Computed values

When BN (hexagonal, P63/mmc) is measured, the band gap is 6.4 eV (approximate). HSE06 hybrid DFT predicts that w-boron nitride in P6<sub>3</sub>mc, no. 186 has a calculated energy band gap of 6.53 eV.
PET-OMat-S (machine-learned potential) gives ordered TiSi<sub>0.75</sub>Ge<sub>0.25</sub> in Pmmm, no. 47 an E<sub>form</sub> of -0.51 eV/atom.
GGA-PBE predicts that a neutral vacancy on the In sublattice (V<sub>In</sub>) (site 2 of 2) in ordered Sc<sub>0.4</sub>In<sub>0.4</sub>Ga<sub>0.2</sub>N in R3m, no. 160 (30-atom cell) (remark: doubtful: the moment doesn't fit the electron count, so bands are partly filled on this k-mesh) has a net magnetic moment of the simulation cell (spin only) of 1.974 Bohr magnetons and a max. atomic spin moment m<sub>s</sub> of 0.518 Bohr magnetons.
MACE-MPA-0+D3(BJ) (machine-learned potential) gives a (001)-oriented surface of CuP<sub>2</sub> (copper diphosphide) in P2<sub>1</sub>/c, no. 14 (10.5 Å film) a surface energy per unit area of 1.39 J m-2.